Simulation summary

Crystal & Case & Functional & Remark & Result \\
\hline
non-crystalline SiO₂ carrying 4.1 Si-CH₃ terminations per nm² of surface & C atom (in a molecule with no bond to the surface; bonded to N and 2 C; C-N 1.36 Å, C-C 1.39 to 1.41 Å) of intact adsorbed benzotriazole, surface coverage 0.69 nm⁻² & r²SCAN ΔSCF on r²SCAN+rVV10 geometries & not checked against measurements; one small patch, and a learned potential made the glass & core-level C 1s binding-energy shift (relative to C bonded to N and 2 C in gaseous benzotriazole, 1.36, 1.39 and 1.41 Å from its heavy neighbours) -1.32 eV; initial-state part of the C 1s shift (relative to C bonded to N and 2 C in gaseous benzotriazole, 1.36, 1.39 and 1.41 Å from its heavy neighbours) -0.43 eV; final-state (screening) part of the C 1s shift (relative to C bonded to N and 2 C in gaseous benzotriazole, 1.36, 1.39 and 1.41 Å from its heavy neighbours) -0.89 eV \\
O-precovered Ru(0001) (0.25 ML, hcp sites, 2×2) & C atom (in C3H9AlN; bonded to 3 H and N; one of 3 alike) of reacted AlH3(NMe3) (split into C3H11AlN (on O and Ru) and H (on Ru)), surface coverage 0.99 nm⁻² & RPBE ΔSCF on r²SCAN+rVV10 geometries & not checked against measurements; other products may be lower; the hole is probably overscreened in this small cell & core-level C 1s binding-energy shift (relative to C bonded to 3 H and N in gaseous AlH3(NMe3), after adding the adsorbate-free surface's work function) 0.17 eV \\
amorphous HfO2 with 6.7 OH per nm² & C atom (bonded to 3 H and C) of intact adsorbed MeCHO, coverage 0.84 per nm² & HSE06 ΔSCF on r²SCAN+rVV10 geometries & not checked against measurements; one small patch, and a learned potential made the glass; a bond of the surface opens & core-level C 1s binding-energy shift (relative to C bonded to 3 H and C in gaseous MeCHO) -1.89 eV \\